Computed values

According to PET-OMat-S (machine-learned potential), LaNi2GeSb (P4/nmm) has an E_form of -0.73 eV per atom.

According to SevenNet-l3i5 (machine-learned potential), BaIrRhO6 (barium iridium rhodium oxide) (P-31m, #162) has an E_form of -1.23 eV per atom.

At the rev-vdW-DF2 level, Ti2SiMoC4 (C2/m, #12) (remark: doubtful: it includes the strain energy of another functional's geometry) shows an E_form of -0.28 eV per atom.

At the optPBE-vdW level, Ca2LaPt2PdCd3 (Amm2, #38) shows an E_form of -0.80 eV per atom.

At the r2SCAN+rVV10+SOC level, Sn4H8N2S2 (C2/c, #15) shows an E_form of 0.20 eV per atom.

At the DFT (PBEsol) level, Mn2GeAl (P4/mmm, #123) shows an E_form of -0.13 eV per atom.

According to SevenNet-0+D3(BJ) (machine-learned potential), TiO2 (titanium oxide) (I4_1/amd, #141) has an E_form of -2.92 eV per atom. Measurements on TiO2 (phase not stated) find a formation enthalpy of -944.7 kJ/mol (298 K).

At the MS1 level, Sc5RuAg4 (P4/mmm) shows an E_form of -0.46 eV per atom.

According to r2SCAN meta-GGA, InGaPAs (Pmm2) has an E_form of -0.40 eV per atom.

At the r2SCAN meta-GGA level, Cu2SnTe3 (copper tin telluride) (Cmc2_1, #36) shows an E_form of -0.16 eV per atom. Experiment gives Cu2SnTe3 (phase not stated) a formation enthalpy of -118.7 kJ/mol (298 K, EMF).

At the PET-OMat-S (machine-learned potential) level, LaCuAl4Ge2 (lanthanum copper aluminum germanide) (R-3m, #166) shows an E_form of -0.37 eV per atom.

At the r2SCAN meta-GGA level, LiScZr2O6 (lithium scandium zirconium oxide) (R3, #146) shows an E_form of -3.54 eV per atom.

According to SOGGA, Hf2SeS (P-3m1) (remark: doubtful: it includes the strain energy of another functional's geometry) has an E_form of -1.39 eV per atom.

According to r2SCAN meta-GGA, EuSe2 (europium selenide) (Immm, #71) has an E_form of -1.54 eV per atom.

According to DFT (PBEsol), Rh7Co (I4/mmm) has an E_form of 0.03 eV per atom.

At the HSE06 hybrid DFT level, NaRhS2 (sodium rhodium sulfide) (R3m, #160) shows an E_form of -0.96 eV per atom.

According to r2SCAN meta-GGA, CaSb4 (P21/c) has an E_form of -0.39 eV per atom.

At the SevenNet-0 (machine-learned potential) level, V4N (vanadium nitride) (Pm-3m, #221) shows an E_form of -0.63 eV per atom.

At the DFT (PBEsol) level, LuGaO3 (lutetium gallium oxide) (Pm-3m, #221) shows an E_form of -2.43 eV per atom.

According to DFT (PBEsol), BaCaHgP2 (P1) (P1 order with 64% unlike pairs) has an E_form of -0.85 eV per atom.

According to MACE-MPA-0+D3(BJ) (machine-learned potential), KLaZrSnO6 (P-42_1m, #113) has an E_form of -2.87 eV per atom.

At the r2SCAN meta-GGA level, Al3Te4 (aluminum telluride) (C2/m, #12) shows an E_form of -0.38 eV per atom.

According to DFT-LDA, Y3NbO7 (yttrium niobium oxide) (Pnma, #62) (remark: doubtful: it includes the strain energy of another functional's geometry) has an E_form of -3.77 eV per atom.

At the r2SCAN meta-GGA level, SrIrRhO6 (P-31c) shows an E_form of -1.40 eV per atom.

According to DFT (PBEsol), Sn4GaS8 (tin gallium sulfide) (F-43m, #216) has an E_form of -0.41 eV per atom.

At the r2SCAN meta-GGA level, YCoAl2 (Cmcm) shows an E_form of -0.51 eV per atom.

According to HSE06 hybrid DFT, Cu2CdSnS2Se2 (Pc) has an E_form of -0.51 eV per atom.

According to DFT (PBEsol), In3PAs2 (Pm, #6) (ordered, space group Pm, 44% unlike pairs) has an E_form of -0.19 eV per atom.

At the HSE06 hybrid DFT level, TaCo4Ge5 (tantalum cobalt germanide) (P4/mmm, #123) shows an E_form of 0.09 eV per atom.

At the optPBE-vdW level, NbSn2Te3SSe2 (Cm, #8) shows an E_form of -0.38 eV per atom.

At the SG4 level, La4GeP2Se (Imma, #74) (remark: doubtful: it includes the strain energy of another functional's geometry) shows an E_form of -1.50 eV per atom.

At the MACE-MPA-0 (machine-learned potential) level, TiSnSSe3 (Cm, #8) (remark: doubtful: it includes the strain energy of another functional's geometry) shows an E_form of -0.71 eV per atom.